Calculated properties

Ti2Si3C5 in P3m1, -0.5% uniaxial strain parallel to [0001] | DFT-PBE (remark: doubtful: it includes the strain energy of another functional's geometry) | E_strain 1.145 meV atom⁻¹
ZrPtGe2 in Pmn21 | DFT-PBE | a 4.108 Å | b-axis lattice constant 6.275 Å | c-axis lattice parameter 5.608 Å | D_calc 9.915 g/cm3 | average nearest-neighbor distance 2.612 Å | shortest Ge–neighbor distance in the first coordination shell 2.553 Å
Zn2C in Fm-3m | DFT-PBEsol | longitudinal sound velocity v_l (polycrystalline) 6.127 km/s | transverse sound velocity v_t of the polycrystalline aggregate 3.474 km/s | θ_D from elastic constants 513.4 K
Sr2ZrTiO6 in P4mm | DFT-PBE | enthalpy of formation -3.17 eV atom⁻¹
CuIn2Sn2 in C2/c, under biaxial strain of -0.5% in the (100) plane | SevenNet-l3i5 (machine-learned potential) | mean atomic volume 24.2 Å³/atom
Bi4SeTe5, two-dimensional crystal | HSE06@PBE | calculated E_g^dir 1.721 eV
FeAl in Pm-3m | HSEsol | net spin moment 0.41 μB/atom
InAs in P63/mmc | DFT-PBEsol | bulk modulus B_0 70 GPa; vs measured: InAs (zincblende, F-43m): bulk modulus = 57.9 GPa